{"compound": "CaZnIn2N2", "space_group": "Imma", "method": "r²SCAN", "mean nearest-neighbour (NN) distance of zinc for a coordination number of 5 [Å]": 2.405}
{"compound": "MgY₂ZnCd₃", "space_group": "Cm, monoclinic", "method": "r²SCAN", "mean nearest-neighbour (NN) distance of zinc for a coordination number of 5 [Å]": 2.731, "mean nearest-neighbour (NN) distance of cadmium for a coordination number of 5 [Å]": 2.888}